Simulation summary

* CeIr3B (space group Pm-3m): r2SCAN volume 15.3 Å³ per atom
* CuAuBi2Te6 (space group Cm), +2.4% uniaxial strain along [001]: r2SCAN strain energy 2.855 meV atom⁻¹, uniaxial stress (tension positive) 1.107 GPa